DFT results

[RPBE-D3//r2SCAN+rVV10] α-cristobalite SiO2(101) with 4.9 F per nm² and adsorbed CF2, intact molecule, surface coverage 0.61 nm^-2 (remark: not checked against measurements; at best metastable, as a reacted form is lower in r2SCAN+rVV10): adsorption energy (negative if bound) = -0.14 eV